formula, space group, case, theory, remark, result
CaIrIn4, Pmma, "r2SCAN structure, axes b < c < a", HSE06 + Boltzmann transport with a constant mean free path, the same calculation in r2SCAN missed its lab check, n_H(295 K) from the magnitude of the mean Hall coefficient 0.936 ×10²² cm⁻³; 295 K Hall mobility per nm of MFP 2.23 cm² V⁻¹ s⁻¹
Lu-substituted wurtzite GaN (16.7% cation-site substitution), -, "(0001) film at -2% biaxial strain, one quasi-random Ga40Lu8N48 cell, uniform polarization reversal through the layered hexagonal structure", r²SCAN+rVV10, -, transition-state cell volume normalized per cation site 24.49 Å3; c/a ratio in the transition-state geometry 1.726; calculated electronic band gap (at the transition state) 2.13 eV
the gas-phase dissociative electron attachment e⁻ + WF2Cl3 → WFCl3 + F⁻, -, -, CCSD(T)//ωB97X-D3(BJ), not checked against measurements, thermochemical onset at 0 K 1.22 eV
dissociation of gaseous CHF=CF into CHFC and F, -, "parent molecule: 1,2-difluorovinyl radical", r²SCAN-D4//ωB97X-D3(BJ), not checked against measurements, bond dissociation energy at 0 K 4.79 eV
gas-phase dissociation Mo(MeCp)2 → Mo(MeCp) + MeCp, -, -, B2GP-PLYP-D3(BJ)//ωB97X-D3(BJ), not checked against measurements, bond dissociation energy at 0 K 5.78 eV
decomposition of adsorbed SiH2I2 to adsorbed SiHI2 and adsorbed H on silicon-terminated CoSi2(111) with 16.1 preadsorbed silicon atoms per square nanometer, -, 1.12 nm² cell, optB88-vdW//rev-vdW-DF2, the same calculation in rev-vdW-DF2 missed its lab check on clean surfaces' barriers, activation barrier relative to the adsorbed reactant 0.58 eV; reverse activation energy relative to the separately adsorbed products 1.43 eV; transition-state energy referenced to the vapour-phase reactant -0.04 eV
the reaction SiH2F* → SiH2* + F* on Ru(0001), -, -, optB88-vdW//rev-vdW-DF2, not checked against measurements, "energy change of the surface reaction, each species adsorbed on its own 1.03 eV"
zinc (Zn), P6_3/mmc, (10-12) coherent twin boundary, r²SCAN, not checked against measurements, fault energy per unit area 197 mJ/m²